| compound | space group | method | remark | formation energy [eV/atom] |
|---|---|---|---|---|
| Ga4Al2N5P | Cm | DFT (LDA) | doubtful: it includes the strain energy of another functional's geometry | -0.76 |
| ordered SnS1.5Se0.5 | No. 2 | TM | doubtful: it includes the strain energy of another functional's geometry | -0.54 |
| CuVAl | No. 107 | DFT (r2SCAN) | - | -0.17 |
| HgCu3S3Te | No. 156 | MACE-MPA-0 (machine-learned potential) | - | -0.11 |
| Sr2PtAuIn12 | No. 139 | DFT (r2SCAN) | - | -0.42 |
| Mg2GeSiO6 | Cc | DFT (r2SCAN) | - | -2.74 |
| VHg | P21/m | SCAN+rVV10 | - | 0.22 |
| NaAc2FeS6 | No. 225 | DFT (PBEsol) | - | -1.22 |
| U2Rh2Ga | No. 127 | DFT (r2SCAN) | doubtful: it includes the strain energy of another functional's geometry | -0.57 |
| CaAl2Te4 | No. 111 | r2SCAN+rVV10 | doubtful: it includes the strain energy of another functional's geometry | -0.79 |
| C6H2B2Cl2Se4 | No. 2 | r2SCAN+D4 | - | -0.15 |
| Ru5Au | No. 123 | PET-OMat-S (machine-learned potential) | - | 0.20 |
| ordered NiNbSi1.5Ge0.5 | No. 99 | DFT (r2SCAN) | - | -0.17 |
| ordered TiCoCuIn0.5Al0.5 | No. 115 | SevenNet-l3i5 (machine-learned potential) | - | -0.35 |
| CdHgSeTe | R3m | PET-OMat-S+D3(BJ) (machine-learned potential) | - | -0.26 |
| Ti2PtAl3 | Cmmm | PET-OMat-S (machine-learned potential) | - | -0.66 |
| ordered Sr0.75Ca0.25ZrO3 | No. 111 | hybrid DFT (HSE06) | - | -3.44 |
| Sr6ZnAl | No. 65 | DFT (PBEsol) | - | -0.06 |
| ordered Sn1.5Si1.5P4 | No. 6 | DFT (LDA) | doubtful: it includes the strain energy of another functional's geometry | 0.15 |
| Mg2SnO4 | No. 122 | DFT (r2SCAN) | - | -2.40 |
| Al4B3Sb3As4 | No. 160 | DFT (PBEsol) | - | 0.08 |
| ordered SnSe0.8Te0.2 | No. 139 | DFT (PBEsol) | - | -0.40 |
| Pd9AlSn2 | No. 123 | MACE-MPA-0 (machine-learned potential) | - | -0.54 |
| Ir3Cu5 | No. 99 | rev-vdW-DF2 | doubtful: it includes the strain energy of another functional's geometry | 0.15 |